Calculated properties

GGA-PBEsol predicts that a (100)-oriented BaSiTe₃ surface [P1̄] (11.3 Å thick film) has a surface energy of 0.1 J m-2.
vdW-DF2 predicts that the (001) surface of Y5Fe2 [C2/c] (10.3 Å film) has an electronic density of states near the Fermi level (within about 0.2 eV) of 1.043 states/eV per atom.
r2SCAN-L gives PdPt3Sn8 [Pm-3m] a mixing energy relative to PtSn₂ and PdSn₂ in the Fm3̄m structure of 2.826 meV/atom.
r²SCAN predicts that Cd-site Y (YCd) in stannite Cu₂CdGeTe₄ (substitution level 1/4) (remark: doubtful) has a net spin magnetisation per cell of 0.480 μB and a max. atomic spin moment ms of 0.059 μB.
r²SCAN gives ordered LaAl₀.₅Ga₀.₅ [Cmcm] an average nearest-neighbor distance around Ga (CN = 2) of 2.758 Å.
HSE06+D3(BJ) gives MoSTe [P6̄m2] a theoretical E_LUMO − E_HOMO of 0.000 eV.
r²SCAN predicts that a (110)-oriented Ba₂Nb₂O₇ surface [C2/m] (12.4 Å thick film) has an E_vac − E_CBM of 1.7 eV.
r²SCAN gives a neutral missing Sc atom (VSc) in Mg₂ScTaO₆ [R3] (40-atom simulation cell) a net spin magnetisation per cell of 3 μB and a max. atomic spin moment ms of 0.718 μB.
HSE gives the (010) surface of Y6CuSe3S2 [C2/m] (5.9 Å film) an electronic density of states near the Fermi level (within about 0.2 eV) of 0.499 states/eV per atom.
r2SCAN+D3(BJ) gives N-site C (CN) (next to 6 Mo) in TiMo₃N₄ [P6₃/mmc] (with 4.17% carbon) an electronic density of states near the Fermi level (within about 0.4 eV) of 0.438 states/eV per atom.
r2SCAN+D3(BJ) gives the (001) face of HfS₂ (hafnium(IV) sulfide) [Fd3̄m] (5.1 Å thick film) a valence band maximum below the vacuum level of 6.2 eV.
GGA-PBEsol predicts that Ba6Sn3Al2In [Cm] has an electronic density of states near the Fermi level (within about 0.4 eV) of 0.712 states/eV per atom and a mixing energy relative to Ba₂SnAl and Ba₂SnIn in the R3m structure of 1.017 meV/atom.